DFT results

| Compound | Method | Remark | Thermochemical threshold at 0 K [eV] |
|---|---|---|---|
| GaO⁺ formation from gas-phase GaOBr (e⁻ + GaOBr → GaO⁺ + Br + 2e⁻) | B2GP-PLYP-D3(BJ)//ωB97X-D3(BJ) | not checked against measurements | 13.22 |